Simulation summary

Q: What does DFT (r2SCAN) give for Sr2HoBiO6 in P21/c?
A: The mean atomic volume is 15 Å³ per atom.

Q: What does DFT (r2SCAN) give for KTl3Be2F8 in #164?
A: The mean atomic volume is 16 Å³ per atom.

Q: What does DFT (r2SCAN) give for La2Au6Sn in #164?
A: The mean atomic volume is 23 Å³ per atom.

Q: What does r2SCAN+rVV10 give for C10H6Br2Cl2CuI2N2 in #15?
A: The mean atomic volume is 16 Å³ per atom.